Formula  Case  Method  Length of the new Ge-Ge bond in the product [Å]  Length of the new Ge-H bond in the product [Å]
(111) face of germanium capped with hydrogen atoms  reaction GeH4(g) + H* → GeH3* + H2(g) (exchange with a surface group; the molecule's Ge atom gives one of its own H atoms to the leaving group, and takes the surface's) at a surface Ge atom, in-plane supercell area 1.25 nm²  r²SCAN+rVV10  2.43  1.53